Calculated properties

| compound | symmetry | method | result |
|---|---|---|---|
| ZrMn | Fd-3m, cubic | r2SCAN | zirconium 4d occupation number per atom 3.1; centre of gravity of the occupied Zr 4d states with respect to the Fermi energy -1.53 eV; manganese 3d occupation number per atom 5.6; centre of gravity of the occupied Mn 3d states with respect to the Fermi energy -2.87 eV |
| RbAg2Zn2Br7 | R32 | r2SCAN+rVV10 | rubidium 4p occupation number per atom 6.0; mean energy of the filled rubidium 4p states measured from the valence band edge -9.72 eV; silver 4d occupation number per atom 9.9; mean energy of the filled silver 4d states measured from the valence band edge -1.90 eV; zinc 3d occupation number per atom 10; mean energy of the filled zinc 3d states measured from the valence band edge -5.81 eV |
| BiCrHfO6 | P4_2nm, tetragonal | r2SCAN+U | hafnium 5d occupation number per atom 1.6; mean energy of the filled hafnium 5d states measured from the valence band edge -3.87 eV; oxygen 2p occupation number per atom 5.0; mean energy of the filled oxygen 2p states measured from the valence band edge -2.98 eV |
| Cs5BaBr6 | C2/m | r2SCAN+rVV10 | cesium 5p occupation number per atom 6.0; centre of gravity of the occupied Cs 5p states with respect to the Fermi energy -11.51 eV; barium 5p occupation number per atom 5.7; centre of gravity of the occupied Ba 5p states with respect to the Fermi energy -16.00 eV; bromine 4p occupation number per atom 5.8; centre of gravity of the occupied Br 4p states with respect to the Fermi energy -5.80 eV |
| NiCu2 | C2/m, monoclinic | r2SCAN | nickel 3d occupation number per atom 8.9; centre of gravity of the occupied Ni 3d states with respect to the Fermi energy -1.68 eV; copper 3d occupation number per atom 9.8; centre of gravity of the occupied Cu 3d states with respect to the Fermi energy -2.99 eV |
| IrPt2Ge4 | C2/m, monoclinic | r2SCAN | iridium 5d occupation number per atom 8.1; centre of gravity of the occupied Ir 5d states with respect to the Fermi energy -3.21 eV; platinum 5d occupation number per atom 8.9; centre of gravity of the occupied Pt 5d states with respect to the Fermi energy -4.09 eV; germanium 4s occupation number per atom 1.5; centre of gravity of the occupied Ge 4s states with respect to the Fermi energy -8.90 eV |
| Y(NH3)5(BH4)3 | P6_3, hexagonal | r2SCAN+rVV10 | boron 2p occupation number per atom 2.8; mean energy of the filled boron 2p states measured from the valence band edge -0.82 eV |
| FeCoGeSi | P2_1, monoclinic | r2SCAN | iron 3d occupation number per atom 7.1; centre of gravity of the occupied Fe 3d states with respect to the Fermi energy -2.26 eV; cobalt 3d occupation number per atom 8.0; centre of gravity of the occupied Co 3d states with respect to the Fermi energy -2.29 eV; germanium 4s occupation number per atom 1.4; centre of gravity of the occupied Ge 4s states with respect to the Fermi energy -9.93 eV |
| Y2IrCu3Ge4 | P-4m2, tetragonal | r2SCAN | germanium 4s occupation number per atom 1.4; centre of gravity of the occupied Ge 4s states with respect to the Fermi energy -9.23 eV; germanium 4p occupation number per atom 3.1; centre of gravity of the occupied Ge 4p states with respect to the Fermi energy -3.79 eV |
| Co(SO4)F | P-1, triclinic | r2SCAN+U | fluorine 2p occupation number per atom 5.7; mean energy of the filled fluorine 2p states measured from the valence band edge -3.21 eV |
| KSnIO6 | P312 | r2SCAN | potassium 3p occupation number per atom 6.0; mean energy of the filled potassium 3p states measured from the valence band edge -10.15 eV; tin 5s occupation number per atom 0.7; mean energy of the filled tin 5s states measured from the valence band edge -6.12 eV; tin 5p occupation number per atom 0.9; mean energy of the filled tin 5p states measured from the valence band edge -3.60 eV |
| CoGa2Br6Cl2 | C2/m | r2SCAN+U+rVV10 | cobalt 3d occupation number per atom 7.3; mean energy of the filled cobalt 3d states measured from the valence band edge -3.41 eV; gallium 4s occupation number per atom 0.9; mean energy of the filled gallium 4s states measured from the valence band edge -7.44 eV; gallium 4p occupation number per atom 1.6; bromine 4p occupation number per atom 5.3 |
| Ba6PdSb2 | P-62m | r2SCAN+rVV10 | antimony 5p occupation number per atom 4.9; centre of gravity of the occupied Sb 5p states with respect to the Fermi energy -2.32 eV |
| Nb5S4 | I4/m, tetragonal | r2SCAN | niobium 4d occupation number per atom 4.3; centre of gravity of the occupied Nb 4d states with respect to the Fermi energy -3.14 eV; sulfur 3p occupation number per atom 4.3; centre of gravity of the occupied S 3p states with respect to the Fermi energy -5.70 eV |
| Cs(UO2)2(C2O4)2(OH)·H2O | P21/m | r2SCAN+U | hydrogen 1s occupation number per atom 0.3; mean energy of the filled hydrogen 1s states measured from the valence band edge -5.72 eV; carbon 2p occupation number per atom 1.8; mean energy of the filled carbon 2p states measured from the valence band edge -6.25 eV; oxygen 2p occupation number per atom 4.6; mean energy of the filled oxygen 2p states measured from the valence band edge -2.84 eV |
| HgH2SCl2 | Cmc2_1, orthorhombic | r2SCAN+rVV10 | chlorine 3p occupation number per atom 5.6; mean energy of the filled chlorine 3p states measured from the valence band edge -1.22 eV |
| MoO(P2O7) | C2/m, monoclinic | r2SCAN+rVV10 | molybdenum 4d occupation number per atom 3.4; mean energy of the filled molybdenum 4d states measured from the valence band edge -4.93 eV; phosphorus 3p occupation number per atom 1.1; mean energy of the filled phosphorus 3p states measured from the valence band edge -5.69 eV; oxygen 2p occupation number per atom 4.9; mean energy of the filled oxygen 2p states measured from the valence band edge -3.23 eV |
| Ni2Al | Pnma | r2SCAN | nickel 3d occupation number per atom 8.9; centre of gravity of the occupied Ni 3d states with respect to the Fermi energy -2.01 eV; aluminum 3p occupation number per atom 2.4; centre of gravity of the occupied Al 3p states with respect to the Fermi energy -4.26 eV |
| LaCrAs2 | R-3m, rhombohedral | r2SCAN | lanthanum 5d occupation number per atom 2.1; lanthanum 4f occupation number per atom 0.2; centre of gravity of the occupied La 4f states with respect to the Fermi energy -1.90 eV; chromium 3d occupation number per atom 4.8; centre of gravity of the occupied Cr 3d states with respect to the Fermi energy -2.41 eV; arsenic 4s occupation number per atom 1.5 |
| TaPtTe5 | Cmcm, orthorhombic | r2SCAN+rVV10 | platinum 5d occupation number per atom 8.9; centre of gravity of the occupied Pt 5d states with respect to the Fermi energy -3.95 eV; tantalum 5d occupation number per atom 4.0; centre of gravity of the occupied Ta 5d states with respect to the Fermi energy -2.81 eV; tellurium 5s occupation number per atom 1.9; centre of gravity of the occupied Te 5s states with respect to the Fermi energy -11.47 eV |
| SnF4 | Cmmm | r2SCAN+rVV10 | tin 5s occupation number per atom 0.6; mean energy of the filled tin 5s states measured from the valence band edge -5.66 eV; tin 5p occupation number per atom 0.7; mean energy of the filled tin 5p states measured from the valence band edge -3.39 eV; fluorine 2p occupation number per atom 5.6; mean energy of the filled fluorine 2p states measured from the valence band edge -1.75 eV |
| La2AuSn | Amm2, orthorhombic | r2SCAN | tin 5s occupation number per atom 1.4; centre of gravity of the occupied Sn 5s states with respect to the Fermi energy -7.26 eV; tin 5p occupation number per atom 3.1; centre of gravity of the occupied Sn 5p states with respect to the Fermi energy -1.77 eV |
| SrPdWO6 | P312, trigonal | r2SCAN | palladium 4d occupation number per atom 7.8; mean energy of the filled palladium 4d states measured from the valence band edge -3.61 eV; tungsten 5d occupation number per atom 3.0; mean energy of the filled tungsten 5d states measured from the valence band edge -4.64 eV; oxygen 2p occupation number per atom 4.9; mean energy of the filled oxygen 2p states measured from the valence band edge -2.83 eV |
| CaLaCrMoO6 | Pc, monoclinic | r2SCAN+U | lanthanum 5d occupation number per atom 1.2; mean energy of the filled lanthanum 5d states measured from the valence band edge -4.36 eV; lanthanum 4f occupation number per atom 0.2; mean energy of the filled lanthanum 4f states measured from the valence band edge -3.23 eV; chromium 3d occupation number per atom 4.1; mean energy of the filled chromium 3d states measured from the valence band edge -2.96 eV |
| Tl12O5Se | C2/m, monoclinic | r2SCAN+rVV10 | selenium 4p occupation number per atom 4.5; mean energy of the filled selenium 4p states measured from the valence band edge -2.28 eV |
| KIn4I5 | I4/m | r2SCAN+rVV10 | potassium 3p occupation number per atom 6.0; mean energy of the filled potassium 3p states measured from the valence band edge -14.08 eV; indium 5s occupation number per atom 1.9; mean energy of the filled indium 5s states measured from the valence band edge -3.26 eV; indium 5p occupation number per atom 1.0; iodine 5p occupation number per atom 5.3 |
| Y6Bi3SbTe2 | C2/m | r2SCAN+rVV10 | yttrium 4d occupation number per atom 2.0; bismuth 6s occupation number per atom 1.6; centre of gravity of the occupied Bi 6s states with respect to the Fermi energy -11.43 eV; bismuth 6p occupation number per atom 3.9; centre of gravity of the occupied Bi 6p states with respect to the Fermi energy -2.84 eV; antimony 5s occupation number per atom 1.5 |
| LiCrP2S6 | C2/c | r2SCAN+rVV10 | chromium 3d occupation number per atom 4.7; mean energy of the filled chromium 3d states measured from the valence band edge -1.68 eV; phosphorus 3p occupation number per atom 2.9; sulfur 3p occupation number per atom 4.6; mean energy of the filled sulfur 3p states measured from the valence band edge -2.37 eV |
| C14H20BN | P2_1/m, monoclinic | r2SCAN+rVV10 | carbon 2p occupation number per atom 3.0; mean energy of the filled carbon 2p states measured from the valence band edge -4.47 eV; hydrogen 1s occupation number per atom 0.8; mean energy of the filled hydrogen 1s states measured from the valence band edge -5.15 eV; boron 2p occupation number per atom 1.9; mean energy of the filled boron 2p states measured from the valence band edge -3.27 eV |
| Hf2TiPt | P4/mmm, tetragonal | r2SCAN | hafnium 5d occupation number per atom 3.0; centre of gravity of the occupied Hf 5d states with respect to the Fermi energy -2.24 eV; titanium 3d occupation number per atom 2.9; centre of gravity of the occupied Ti 3d states with respect to the Fermi energy -1.16 eV; platinum 5d occupation number per atom 8.9; centre of gravity of the occupied Pt 5d states with respect to the Fermi energy -4.24 eV |
| Li4Ir2GaSi | P-4m2, tetragonal | r2SCAN | silicon 3p occupation number per atom 3.1; centre of gravity of the occupied Si 3p states with respect to the Fermi energy -4.02 eV |
| Ra4La2RuSbO12 | R-3m, rhombohedral | r2SCAN | antimony 5s occupation number per atom 0.7; mean energy of the filled antimony 5s states measured from the valence band edge -7.49 eV; antimony 5p occupation number per atom 1.1; mean energy of the filled antimony 5p states measured from the valence band edge -4.35 eV; oxygen 2p occupation number per atom 5.0; mean energy of the filled oxygen 2p states measured from the valence band edge -2.15 eV |